First-principles data

amorphous InGaZnO4 (cooled at 270 K/ps), O atom (bonded to 1 Ga and 3 Zn at 1.89 to 2.14 Å), defect-free, quenched sample 5 / HSE06 on r2SCAN geometries (remark: such values missed their lab check; a learned potential made the glass) / ¹⁷O quadrupole coupling constant (C_Q): -3.37 MHz